First-principles data

| crystal | system | theory | remark | thermochemical threshold energy at 0 K [eV] |
|---|---|---|---|---|
| gas-phase dissociative ionization e⁻ + dmp → (CH3)2NCH2CHCH2⁺ + H + 2 e⁻ | parent molecule: 3-dimethylaminopropyl radical | ωB97M-V//ωB97X-D3(BJ) | not checked against measurements | 9.06 |
| electron-induced dipolar dissociation of gaseous RuF2Cl2 into Cl⁻ and RuF2Cl⁺ | - | B2GP-PLYP-D3(BJ)//ωB97X-D3(BJ) | not checked against measurements; a ground state's spin is unsure | 8.84 |
| the gas-phase dissociative ionization e⁻ + Mo(CO)4(PH3) → Mo(CO)3(PH3)⁺ + CO + 2 e⁻ | - | B2GP-PLYP-D3(BJ)//ωB97X-D3(BJ) | not checked against measurements | 9.43 |
| dissociative electron capture by gaseous As(O)H to give AsO⁻ and atomic hydrogen | - | B2GP-PLYP-D3(BJ)//ωB97X-D3(BJ) | not checked against measurements | 1.14 |
| the gas-phase dissociative ionization e⁻ + W(vinyl)F5 → WF5 + C2H3⁺ + 2 e⁻ | - | B2GP-PLYP-D3(BJ)//ωB97X-D3(BJ) | not checked against measurements | 11.08 |
| gas-phase dissociative ionization e⁻ + BH(NMe3) → BH + NMe3⁺ + 2 e⁻ | - | ωB97M-V//ωB97X-D3(BJ) | not checked against measurements; a ground state's spin is unsure | 8.78 |
| gas-phase dissociative ionization e⁻ + In(OMe) → In⁺ + OCH3 + 2 e⁻ | - | r²SCAN-D4//ωB97X-D3(BJ) | not checked against measurements | 9.19 |
| gas-phase ion-pair formation e⁻ + BCl3(PMe3) → BCl3⁻ + PMe3⁺ + e⁻ | - | ωB97M-V//ωB97X-D3(BJ) | not checked against measurements | 8.63 |
| gas-phase DI channel e⁻ + PFCl2 → 2e⁻ + PFCl⁺ + Cl | - | ωB97M-V//ωB97X-D3(BJ) | not checked against measurements | 12.11 |
| dissociative ionization of gaseous SnCl(OH)2 by electron impact to give SnCl(OH) + OH⁺ + 2 e⁻ | - | r²SCAN-D4//ωB97X-D3(BJ) | not checked against measurements | 14.87 |
| gas-phase ion-pair formation e⁻ + SnMe3(OH) → SnMe3⁺ + OH⁻ + e⁻ | - | ωB97M-V//ωB97X-D3(BJ) | not checked against measurements | 8.68 |
| electron-impact dissociative attachment of C6F12O gas forming CF3CF2C(O)C(CF3)2 and F⁻ | parent molecule: perfluoro(2-methyl-3-pentanone) | r²SCAN-D4//ωB97X-D3(BJ) | not checked against measurements | 0.93 |
| gas-phase dissociative electron attachment e⁻ + GeEtCl2 → GeCl2⁻ + C2H5 | - | ωB97M-V//ωB97X-D3(BJ) | not checked against measurements | -0.31 |
| gas-phase dissociative ionization e⁻ + Zn(allyl)Cl → Zn(allyl)⁺ + Cl + 2 e⁻ | - | B2GP-PLYP-D3(BJ)//ωB97X-D3(BJ) | not checked against measurements | 11.38 |
| gas-phase DI channel e⁻ + GeClI2 → 2e⁻ + GeI2⁺ + Cl | - | PBE0-D3(BJ)//ωB97X-D3(BJ) | not checked against measurements | 11.15 |
| gas-phase dissociative electron attachment e⁻ + Se(iPr)Cl → Se(iPr)⁻ + Cl | - | PBE0-D3(BJ)//ωB97X-D3(BJ) | not checked against measurements | 0.96 |